Calculated properties

Crystal; Space group; Case; Method; Mean atomic volume [Å³ per atom]
Ca₅As₈; C2/m; -; LDA; 24.1
Sr₃Sc₂O₆; I4/mmm; +1.2% biaxial strain in the (001) plane; r2SCAN; 15.3
Mo₃B₄; Immm; -; r2SCAN-L; 9.7
Li₅CuO₂Te; P4/mmm; -; PBEsol; 14.3
RbHS; Cmcm; at 3 GPa, started as Cmcm; LDA; 19.7
BeAg₂I₄; I4̄2m; -; PBEsol; 33.4
ordered Ge₀.₆Si₀.₄; R3̄m; +4.5% biaxial strain in the (0001) plane; r2SCAN; 23.3
ScCoAl₅; P4/mmm; -; r2SCAN-L; 15.8
Au₂CrO₂; P3̄m1; +1% biaxial strain in the (0001) plane; HSE06; 13.3
VSi₃C₄; Cm; -; MACE-MPA-0 (machine-learned potential); 10.9
Ca₂SiS₄; Ama2; -; LDA; 21.1
Si₃P₄; P31c; -; PET-MAD-S 1.6 (machine-learned potential); 20.7
LiCuInAlTe₄; I4̄; -; r2SCAN; 30.0
cubic SnP; -; -; HSE12s; 21.0
NbMoIr₂Al₄; P4̄m2; -; PBEsol; 15.0
CdSnAs2; P-4m2; -; r2SCAN; 28.4